Task: estimate the r²SCAN+D3(BJ) result for a neutral As vacancy (next to 3 W) in WMoAs2Br2 (space group P3m1) (24-atom cell, from the pure elements).
Answer: defect formation energy 3.0 eV

Task: estimate the r²SCAN+D3(BJ) result for a sheet of Zr2Sn3S3Se7 (space group Cm) (2 layers) (remark: doubtful).
Answer: CBM depth below vacuum 6.0 eV

Task: estimate the DFT-r2SCAN result for PdPt9Hf2 (space group P4/mmm) (remark: doubtful).
Answer: density of states within about 0.4 eV of the Fermi energy 0.790 states/eV per atom

Task: estimate the WC result for the (010) surface of InAlPAs (space group Cm) (10.2 Å film).
Answer: CBM depth below vacuum 4.2 eV

Task: estimate the DFT-PBEsol result for Bi2CaO6 (space group P-31m).
Answer: bulk modulus B0 86 GPa

Q: What does SCAN+rVV10 give for a neutral vacant Ga site (site 3 of 3) in Ga5InP6 (space group P2) (24-site supercell, all Δμ = 0 relative to the elemental phases) (remark: doubtful: it includes the strain energy of another functional's geometry)?
A: The defect formation energy is 4.5 eV.

Q: What does optB88-vdW give for C substituting for N (site 1 of 4) in HfZr6N7 (space group I4/mmm) (14.3% C)?
A: The density of states within about 0.4 eV of the Fermi energy is 0.309 states/eV per atom.

Task: estimate the HISS result for Nb2TiC(10-10) (space group P63/mmc) (slab thickness = 13.3 Å).
Answer: calculated energy gap 0.0 eV

Task: estimate the DFT (LDA) result for a (010)-oriented film of NbTa2P (about 14 Å thick, orientation given in the ordered crystal's axes, with molybdenum in place of the outermost niobium).
Answer: density of states within about 0.2 eV of the Fermi energy 0.654 states/eV per atom

Q: What does DFT-PBEsol give for MoNi2 (space group P6/mmm)?
A: The density of states within about 0.2 eV of the Fermi energy is 0.861 states/eV per atom, the ⟨vF⟩ is 4.054 10⁵ m/s, the Voigt–Reuss–Hill shear modulus is 108.7 GPa, the Young's modulus (Voigt–Reuss–Hill average) is 286.6 GPa, the C11 is 445.5 GPa and the C12 is 209.8 GPa.

Q: What does HISS give for the (100) surface of PbSnSe2 (space group P4/nmm) (4.4 Å film) (remark: doubtful: it includes the strain energy of another functional's geometry)?
A: The surface energy is 0.1 J m-2.

Task: estimate the DFT-PBEsol result for a (110)-oriented film of hafnia (~11 Å thick, outermost O replaced by Se).
Answer: average nearest-neighbor distance ⟨dNN⟩ 2.129 Å, vertical distance between the top and bottom atoms 11.34 Å and distance from a substituted site to the nearest host atom in the film 2.581 Å

Q: What does TPSS give for a 2D slab of PbB2O3F2 (space group P31m) (1-layer) (remark: doubtful)?
A: The CBM depth below vacuum is 6.8 eV.

Task: estimate the vdW-DF3-opt1 result for CuPt5(110) (space group C2/m) (slab thickness = 10.7 Å).
Answer: density of states within about 0.2 eV of the Fermi energy 1.332 states/eV per atom

Q: What does DFT-r2SCAN give for the (010) surface of Y6Bi3TeSe2 (space group C2/m) (19.2 Å film)?
A: The work function φ is 3.2 eV.

Q: What does PBEsol+DMFT give for Fe substituting for Mn in BaSrMnO4 (space group I4mm) (1 in 4)?
A: The largest paramagnetic-state d-shell local moment at long times is 3.775 Bohr magnetons and the max. d-shell μ_inst is 3.910 Bohr magnetons.